Computed values

harmonic transition-state theory on RPBE//rev-vdW-DF2 gives the reaction Rh(hfac)(CO)2* → Rh(CO)2* + hfac* on Rh(211) precovered with 5.6 NH per nm² (1.78 nm² cell, hfac: hexafluoroacetylacetonate) (remark: a lower path may have been missed; may be too fast, as any rise to the separated fragments isn't counted; DFT didn't follow the whole path; the reactant is unbound in this method, so this means little) a base-10 logarithm of the forward reaction rate constant in s⁻¹ at 200 °C of 13.0, a base-10 logarithm of the forward reaction rate constant in s⁻¹ at 300 °C of 13.1 and a base-10 logarithm of the forward reaction rate constant in s⁻¹ at 400 °C of 13.1.
harmonic transition-state theory on r2SCAN+rVV10//rev-vdW-DF2 gives the reaction Ru(CH2CHCH2)2(cod)* → Ru(CH2CHCH2)(CH2CHCH)(cod)* + H* on Ru(0001) precovered with 7.5 O per nm² (1.59 nm² cell, cod: 1,5-cyclooctadiene) (remark: the same calculation in rev-vdW-DF2 missed its lab check on clean surfaces' barriers; may be too fast, as any rise to the separated fragments isn't counted) a base-10 logarithm of the forward reaction rate constant in s⁻¹ at 200 °C of 5.9, a base-10 logarithm of the forward reaction rate constant in s⁻¹ at 300 °C of 7.1 and a base-10 logarithm of the forward reaction rate constant in s⁻¹ at 400 °C of 7.9.